DFT results

RuO4 on unpassivated RuAl(110), coverage 1.00 per nm², reacted: split into RuO2 (on Al and Ru) and 2 × O (on Al and Ru), 2 Ru-O bonds opened / r2SCAN+rVV10 (remark: this method missed its lab check; other products may be lower) / reactive adsorption energy E_ads vs. gas-phase adsorbate (more negative = stronger binding) -6.95 eV
amorphous InGaZnO4, Ga atom (bonded to 4 O; to 5 O without the defect; 2.06 Å from the defect) at an O vacancy (charge +2; the missing O was bonded to 1 In, 1 Ga and 2 Zn; nearest metals Zn at 1.9 Å, Ga at 2.1 Å, Zn at 2.5 Å, In at 3.0 Å and Ga at 3.1 Å) / HSE06 on r2SCAN geometries (remark: such values missed their lab check; a learned potential made the glass) / quadrupole interaction constant C_Q of the ⁷¹Ga nucleus 33.3 MHz
CO2 adsorbed on the α-quartz SiO2 (0001) surface (9.7 geminal silanols nm⁻²), coverage 0.70 per nm², intact / rev-vdW-DF2//r2SCAN+rVV10 (remark: the same calculation in r2SCAN+rVV10 missed its lab check) / E_ad (negative values indicate attraction to the surface) -0.18 eV
Ca5Pd2 [#15], r2SCAN structure, axes b < c < a / PBEsol / average carrier speed at the Fermi level 3.85 ×10⁵ m/s
copper [#225], free-standing (111) slab, 1.86 nm thick,, 9 atomic layers, with 9 O atoms/nm² adsorbed in an ordered layer on the top face / r²SCAN (remark: magnetic here, unlike the bulk, perhaps spuriously; functionals differ widely on its moments) / density of states at the Fermi energy per conductor atom 0.328 states/(eV atom)
BPSG dielectric containing three boron and two phosphorus atoms per 14 silicon atoms (represented by Si28B6P4O75), reaction P-O + HF → P-F + H-O of one molecule with one P-O bond, at one 1.57 Å bond picked for a low transition state and for a low product, with the attacked P bonded to 4 O, and the leaving O to 1 P and 1 Si at an angle of 151° to the bond / transition-state theory on r2SCAN+rVV10 (remark: not checked against measurements; the glass is a bond-switching model; other bonds change too; the highest of 2 saddles; the H passes by way of another atom; a higher saddle may lie on the way; no tunnelling or back reaction) / pre-exponential factor including the ZPE term at 900 °C (log10 of the value in s⁻¹) 11.7
diamond cubic Si [Fd-3m], interstitial F, in its lowest form at each charge / HSE06 / relaxation volume for q = -1, E_F at the VBM 5.5 Å³ / relaxation volume of the defect with charge -1, electron chemical potential at the CBM 8.3 Å³ / dE_f/dε_∥ ((001) biaxial strain, tension positive, charge state -1, E_F = E_VBM) -42 meV/% / ∂E_form/∂ε for [110] uniaxial loading with free lateral relaxation, tensile strain positive, charge -1, Fermi energy at the VBM -20 meV/%
the reaction Ir(CH2CHCHCH2)Cp(g) + 15/2 chd(g) → Ir(s) + 17/2 C6H6(g) + 4 H2(g) + 3 CH4(g), chd: 1,3-cyclohexadiene / RPBE//rev-vdW-DF2 (remark: this method missed its lab check, putting depositions too far uphill) / electronic reaction energy ΔE_r -7.19 eV / reaction free energy at 200 °C with each gas at 1 bar -12.05 eV / reaction free energy at 300 °C with each gas at 1 bar -12.87 eV / reaction free energy at 400 °C with each gas at 1 bar -13.69 eV
initially bare In2O3(111) slab in the bixbyite structure with 1.7 O/nm² removed and 2 Cl added in place of each, 1.78 nm² cell / r2SCAN+rVV10 (remark: from a provisional projection) / ⟨ICOHP⟩ of Cl–In bonds, added Cl bound to 2 In -3.04 eV / average Cl–In ICOBI of added Cl atoms coordinated to 2 In 0.42
amorphous In-Ga oxide (In:Ga = 3:1), In atom (neighbours O at 2.04, 2.09, 2.13, 2.19 and 2.37 Å; nearest metal In at 3.24 Å; 2.88 Å from the defect) at interstitial H (charge +1; as a hydroxyl; nearest metals In at 2.5 Å, In at 2.7 Å, In at 2.7 Å, In at 2.9 Å and In at 3.2 Å) / LAK on r2SCAN geometries (remark: such values missed their lab check, which had only other elements; a learned potential made the glass) / ¹¹⁵In nuclear quadrupole coupling constant (C_Q) -103 MHz / asymmetry parameter η of the electric field gradient tensor 0.71
atomic H adsorbed on InP(100)-(2×2), ending in P dimers with one H each, coverage 0.72 per nm² / r2SCAN+rVV10 (remark: a self-trapped state could be lower; the gap nearly closes, so it's sensitive to the cell and method) / slab deformation energy 0.51 eV / ΔE_int of the deformed adsorbate and slab -2.13 eV / adsorption energy contribution from nonlocal vdW correlation -0.03 eV / ΔE_ZPE on adsorption 0.22 eV / highest harmonic wavenumber of the adsorbate 2366 cm^-1
two-atom system of uncharged Rh and Cs in free space, lowest electronic state found / scalar-relativistic r2SCAN / HOMO energy at 1.4 Å -5.89 eV / HOMO energy at 1.5 Å -5.62 eV / HOMO energy at 1.6 Å -5.20 eV / HOMO energy at 1.8 Å -4.10 eV / HOMO energy at 2 Å -3.34 eV / HOMO energy at 2.2 Å -2.78 eV
added oxygen atom in amorphous W36Si14N50, in one cell, at the highest saddle of the easiest endless path, with nearby atoms Si 1.80, W 2.03, W 2.13 Å away, without zero-point energy / r²SCAN (remark: not checked against measurements; for H in metallic glasses such barriers are mostly above the measured ones; a learned potential made the glass) / permeability activation energy E_Φ per atom referenced to ³O2(g) -0.62 eV / diffusion activation energy 3.68 eV
gas-phase reaction VH4 + H2O → VH3(OH) + H2 / r2SCAN-D4//PBE0-D3(BJ) (remark: not checked against measurements) / reaction enthalpy at 298 K -192.6 kJ/mol
La+Ta co-substituted Hf0.5Zr0.5O2 with the tetragonal P42/nmc structure (cation-site fractions: 6.25% La, 6.25% Ta), stress-free, one quasi-random Hf14Zr14La2Ta2O64 cell / r²SCAN (remark: the same calculation in r2SCAN+rVV10 missed its lab check) / mean static dielectric constant at fixed strain 56.1 / lowest principal low-frequency permittivity at constant strain, electronic plus ionic 21.7 / middle principal static relative permittivity at fixed strain 69.1 / maximum principal value of the clamped static dielectric tensor (constant strain) 77.6
initially bare m-HfO2(-111) at an oxygen replacement density of 0.8 nm⁻², with 2 F taking the place of each O, reaction O(surface) + F2(g) → 2 F(surface) + 1/2 O2(g), 1.31 nm² cell / rev-vdW-DF2//r2SCAN+rVV10 (remark: not checked against measurements) / ΔE_r averaged over coverage from 0 to this value -5.37 eV
rutile tin dioxide, missing oxygen atom, in its lowest form at each charge / HSE06 (remark: not checked against measurements) / relaxation volume for q = +2, E_F at the VBM 1.4 Å³ / relaxation volume of the defect with charge +2, electron chemical potential at the CBM 19.0 Å³ / dE_f/dε_∥ ((001) biaxial strain, tension positive, charge state +2, E_F = E_VBM) 27 meV/% / ∂E_form/∂ε for [100] uniaxial loading with free lateral relaxation, tensile strain positive, charge +2, Fermi energy at the VBM 6 meV/%
Ge(111) slab with every first-layer Ge singly terminated by Cl / PBEsol ΔSCF on r2SCAN+rVV10 geometries (remark: a 3p hole stands in for the 3d one) / bulk-like Ge 3d5/2 binding energy at about 6 Å depth (vacuum-level reference, calibrated using one measured line) 35.40 eV
amorphous 4:2:3 indium-gallium-zinc oxide, In atom (with a share of the trapped electrons; neighbours O at 2.06, 2.09 and 2.24 Å; nearest metal Ga at 2.66 Å; 3.84 Å from the defect) at an O vacancy holding one H (charge -1; as H on metal; the missing O was bonded to 2 In and 1 Ga; nearest metals Ga at 1.7 Å, In at 2.1 Å, Zn at 2.7 Å, In at 3.4 Å and Zn at 3.5 Å) / r²SCAN (remark: a learned potential made the glass; it may ionize in a larger cell; metals trap two of the electrons, and in HSE06 such forms are almost never as stable as charge +1; includes a lasting rearrangement of the glass) / number of s electrons gained within the atom's sphere on introducing the defect 0.20
[InCl2(OH)(H2O)3] dissolved in water, octahedral, singlet / ωB97M-V/SMD//B3LYP-D4 with no outer waters / In-Cl bond order (Wiberg) 0.64 / WBI of the In–O(hydroxide) bond 0.54 / lowest Wiberg index between indium and an aqua ligand 0.22 / greatest In–O_w Wiberg index among the water ligands 0.24
4H-silicon carbide, missing silicon atom, on the quasi-cubic site of Si, net spin 2 μB at charge -2 and 1 μB at charge -3 / r²SCAN (remark: such values missed their lab check) / emission linewidth at 0 K for hole capture by the -3 charge state 0.34 eV
reaction [Ba(H2O)9]²⁺ + C2O4²⁻ ⇌ [Ba(C2O4)(H2O)8] + H2O in aqueous solution, ligand, in any protonation state: oxalate / LC-ωPBE-D3(BJ)/SMD//B3LYP-D4 with no outer waters (remark: the same calculation in ωB97M-V/SMD missed its lab check; the method's mean absolute error on like measurements is 8.8 log units) / base-10 logarithm of the binding constant K at 25 °C 3.0
3C-gallium phosphide, substitutional nickel impurity at the gallium site / r2SCAN with HSE06 band edges (remark: such peaks were too low in GaN; this method missed its lab check on levels) / free-to-bound emission peak (radiative electron capture, initial q = 0) 1.38 eV
InHI⁻ formation by electron attachment to gas-phase InHI2 with loss of a neutral iodine atom / ωB97M-V//ωB97X-D3(BJ) (remark: not checked against measurements) / thermochemical reaction threshold ΔE(0 K) 0.42 eV